Calculated properties

According to r²SCAN, Y3P2Se (space group Immm) has a 400–700 nm absorption cross section per volume of a sphere in water in the small-particle limit of 7.9 μm²/μm³ and a 700–1350 nm absorption cross section per volume of a sphere in water in the small-particle limit of 20 μm²/μm³.

At the r²SCAN level, ordered HfAs₀.₅P₀.₅ (space group P6₃/mmc) shows an intraband plasma frequency of 3.11 eV, an RMS Fermi velocity of 5.51 ×10⁵ m/s, a ρ0λ product of 30.5 ×10⁻¹⁶ Ω m², a ħω_p,min of 2.43 eV, a maximum plasma energy ħω_p of 3.40 eV and a ρλ along the most favorable axis of 26.3 ×10⁻¹⁶ Ω m².

According to r2SCAN+rVV10, SrLa₂Te₃ (space group P3̄m1) has a ρ × λ (worst axis) of 118 ×10⁻¹⁶ Ω m².

According to r²SCAN, V2Rh3Zn (space group P4/mmm) has an E_form of -0.46 eV atom⁻¹.

At the r²SCAN level, YTa3O9 (space group P1) shows an elastic stiffness C45 of -3.5 GPa, an elastic stiffness C46 of -3.4 GPa and an elastic stiffness C56 of 1.1 GPa.

According to r²SCAN, Zr₃ZnGa₃ (space group C2/m) has an elastic stiffness C11 of 242 GPa, an elastic stiffness C12 of 78.2 GPa, an elastic stiffness C13 of 51.8 GPa, an elastic stiffness C22 of 187 GPa, an elastic stiffness C23 of 98.4 GPa and an elastic stiffness C33 of 212 GPa.

At the r2SCAN+rVV10 shifted to the HSE06 gap level, MnSn4Se5 (space group I4) shows a computed absorption onset relative to the band gap of 0.14 eV, a direct absorption edge (α = 10 μm⁻¹) of 1.32 eV, a linear absorption coefficient (direct transitions, 589 nm) of 54 per μm and an ideal solar cell efficiency η (thickness L = 0.5 μm, direct absorption) of 18.8 %.

According to r²SCAN, Ti4C3S (space group P63/mmc) has a bulk modulus B of 219 GPa.

According to r²SCAN, CoRhGa₂ (space group P4/mmm) has a ρ × λ (worst axis) of 17.7 ×10⁻¹⁶ Ω m².

At the r²SCAN level, NbZnAl2 (space group P4/mmm) shows a computed band gap of 0.00 eV.

According to r²SCAN, ErWB₄ (space group Pbam) has a shear modulus G of 208 GPa, a Young modulus of 482 GPa, a Poisson's ratio ν of 0.16, a mass density of 10.5 g cm⁻³, a hydrostatic bulk modulus of 234 GPa and a universal anisotropic index of 0.03.

At the r2SCAN+rVV10 level, SrPdPtBi2 (space group P21/m) shows a bulk modulus B of 79 GPa.

At the r²SCAN level, La₂ZnGa₄Al₃ (space group P4̄m2) shows a zz component of the La electric-field-gradient tensor in its principal axis system of 4.13 ×10²¹ V/m², a quadrupole asymmetry parameter for lanthanum of 0.23, a La NQCC (absolute value) of 20.6 MHz, a maximum lanthanum nuclear quadrupole resonance (NQR) frequency of 4.38 MHz, a zz component of the Zn electric-field-gradient tensor in its principal axis system of -3.11 ×10²¹ V/m² and a quadrupole asymmetry parameter for zinc of 0.00.

According to r2SCAN with spin–orbit coupling, Ga(SO₄)F (space group C2/c) has a valence-band spin splitting of 0.00 meV, a k-linear spin-splitting coefficient of the valence band of 0.00 eV Å, a conduction-band spin splitting of 0.00 meV and a spin-splitting parameter α of the conduction band of 0.00 eV Å.

At the r²SCAN level, Ca₈Pd₂Au₃ (space group Cmmm) shows a DOS at EF with SOC of 0.45 per eV per atom.

At the r²SCAN level, Ba₃Pd₄As₄ (space group Pmmm) shows a shear modulus G of 32.8 GPa, a Young modulus of 85.8 GPa, a Poisson's ratio ν of 0.31, a mass density of 7.28 g cm⁻³, a hydrostatic bulk modulus of 72.7 GPa and a universal anisotropic index of 0.10.

According to r²SCAN, Sc₈Ge₃PTe₄ (space group R3̄m) has an average Bader charge of Sc of 1.61 e, an average Bader charge of Ge of -1.93 e, an average Bader charge of P of -1.88 e and an average Bader charge of Te of -1.31 e.

At the r²SCAN level, Nb5Si3N (space group P63/mcm) shows a volume of 14.5 Å³/atom.

At the r²SCAN level, Co₅Pt (space group Cmmm) shows a DOS at EF of 0.68 per eV per atom.

At the r²SCAN level, YMg2Al (space group P4/mmm) shows an imaginary dielectric function ε2 (interband only) at 3 eV of 10 and an imaginary dielectric function ε2 (interband only) at 5 eV of 6.1.

According to r2SCAN+rVV10, K₄Nb₂S₁₁ (space group Pca2₁) has an E_form of -1.08 eV atom⁻¹.

At the r²SCAN level, Hf₄N₅ (space group I4/m) (remark: metallic, and in good metals electrons carry most of the heat) shows a B/G of 1.52, a longitudinal wave speed cL of 6.09 km s⁻¹, a transverse sound velocity of 3.60 km s⁻¹, a vm of 3.99 km s⁻¹, a Debye characteristic temperature of 512 K and an amorphous limit of the lattice thermal conductivity of 1.4 W/(m·K).

According to r²SCAN, Y₃Ni₃In (space group Cmcm) has an E_form of -0.44 eV atom⁻¹.

At the r²SCAN level, Au₆GaSb₂ (space group C2/m) shows a color coordinate L* of 87, a redness (a*) of 0.00, a b* coordinate in CIELAB colour space of 3 and a chroma (C*ab) of 3.